First-principles data

When orthorhombic AgPd3B (Amm2, #38) is calculated with DFT (r2SCAN), the ρλ product along the least favorable axis is 13.2 ×10⁻¹⁶ Ω m².

We ran DFT (r2SCAN) on orthorhombic In5Pd6Ti (Cmmm, #65) and found that its reflectivity (450 nm) is 49 %, its reflectivity (550 nm) is 61 %, its reflectivity (633 nm) is 64 % and its reflectivity (650 nm) is 65 %.